Simulation summary

Crystal  Case  Theory  Remark  log10 of the surface reaction rate constant in s⁻¹, starting from the adsorbed state, at 100 °C  log10 of the surface reaction rate constant in s⁻¹, starting from the adsorbed state, at 200 °C  log10 of the surface reaction rate constant in s⁻¹, starting from the adsorbed state, at 300 °C  log10 of the surface reaction rate constant in s⁻¹, starting from the adsorbed state, at 400 °C
α-cristobalite SiO2(101) with 4.9 single silanols per nm²  reaction O-H* + Co(EtCp)2 → O-Co(EtCp)* + EtCpH (first ligand exchange), 1.63 nm² cell  transition-state theory on HSE06-D3(BJ)//r2SCAN+rVV10  r2SCAN+rVV10 missed its lab check on barriers; a spin crossing wasn't calculated; its electronic state is in doubt  -3.0  0.3  2.5  4.0